DFT results

LaYRhPd [Amm2, no. 38] by OFR2 => density of states within about 0.2 eV of the Fermi level 0.617 states/eV per atom, mean Fermi velocity 4.248 10⁵ m/s
Y3NbRu4 [P4/mmm, no. 123] by PBEsol+DMFT => largest lasting moment of a d shell in the paramagnet 0.074 μB, largest instantaneous moment of a d shell 1.703 μB, mass enhancement of the quasiparticles 1.120
2H delafossite YCuO2, +1.6% uniaxial deformation along [0001] by MS-B86bl => energy relative to the unstrained cell 2.430 meV/atom, uniaxial stress, positive in tension 3.511 GPa
CuSnBi [F-43m, no. 216] by PBEsol+D3(BJ) => lowest optical phonon at the zone centre (negative if imaginary) 99.35 cm⁻¹
CaCdGa3 [I-4m2, no. 119] by PET-MAD-S 1.6 (machine-learned potential) => elastic constant C44 26.55 GPa, Poisson's ratio (Hill average) 0.279, longitudinal speed of sound in a polycrystal 4.024 km/s, transverse speed of sound in a polycrystal 2.228 km/s, elastic Debye temperature 268.4 K
Zr3S2Se4 [R3], -2% uniaxial strain along [0001] by GFN1-xTB (tight binding) (remark: doubtful: it relaxed to a cell whose proportions differ from the given one's by over 8%) => lowest optical phonon at the zone centre (negative if imaginary) 46.42 cm⁻¹
Nb2VAl3 [C2/m] by PET-OMat-S (machine-learned potential) => energy of formation -0.27 eV per atom
ordered Cd0.25Hg0.25Zn0.5S [R3m, no. 160] by PET-MAD-S 1.6+D3(BJ) (machine-learned potential) => elastic constant C44 16.02 GPa, Poisson's ratio (Hill average) 0.363, longitudinal speed of sound in a polycrystal 4.173 km/s, transverse speed of sound in a polycrystal 1.935 km/s, elastic Debye temperature 231.0 K
Cd5ZnSeS3Te2 [Cm, no. 8] by r²SCAN => lowest optical phonon at the zone centre (negative if imaginary) 32.90 cm⁻¹
CuAgZnSiSTe3 [P1, no. 1], -1.6% isotropic strain within the (001) plane by GGA-PBEsol => calculated smallest direct gap 0.324 eV
InGaPSb [Pmn21] by HSE (remark: doubtful: it includes the strain energy of another functional's geometry) => energy of formation -0.25 eV per atom
FeNiAl2 [P4/mmm, no. 123], with the lattice vectors of FePdAl2 by r²SCAN => lowest optical phonon at the zone centre (negative if imaginary) 167.7 cm⁻¹
Si2CN4 [Aea2, no. 41], -0.5% isotropic strain within the (001) plane by r²SCAN (remark: without LO-TO splitting) => top optical phonon 2352 cm⁻¹
Ta2W4Mo [R-3m, no. 166], +0.8% uniaxial deformation along [0001] by BEEF-vdW => density of states within about 0.2 eV of the Fermi level 0.392 states/eV per atom, energy relative to the unstrained cell 0.819 meV/atom, uniaxial stress, positive in tension 2.005 GPa
Ca2Cd2AsS2Cl [Imm2, no. 44], with the lattice vectors of Ca2Mg2AsS2Cl by r2SCANh => calculated band gap 1.77 eV
Ca4AuGa [P4/mmm] by MACE-MPA-0 (machine-learned potential) => energy of formation -0.45 eV per atom